{"compound": "Mn₄O₇", "space_group": "P1̄, #2", "method": "r2SCAN+U", "shear modulus G [GPa]": 77.5, "Young's modulus of elasticity [GPa]": 203, "Poisson ratio (ν)": 0.31, "crystal density [g/cm³]": 5.00, "bulk modulus B [GPa]": 173, "universal anisotropic index": 0.67}